formula	space group	case	functional	remark	S at carrier concentration 1e+18 cm⁻³ and T = 900 K [μV K⁻¹]	S at carrier concentration 1e+19 cm⁻³ and T = 900 K [μV K⁻¹]	S at carrier concentration 1e+20 cm⁻³ and T = 900 K [μV K⁻¹]	S at carrier concentration 1e+21 cm⁻³ and T = 900 K [μV K⁻¹]
Cs4CaMg3F12	R-3m	p-type transport	r2SCAN + spin-orbit coupling	The holes are so heavy that they may hop rather than move in bands, which the calculation assumes	891	693	494	296